Calculated properties

Task: estimate the DD-r2SCAN result for a vacant Al site adjacent to a Ge substitutional on Al in corundum (aluminium oxide) (in its lowest form at each charge) (remark: not checked against measurements).
Answer: ΔV_rel (q = -1, E_F = E_V) 4.0 Å³ and relaxation volume (charge state -1, electron reservoir at the CBM) -4.1 Å³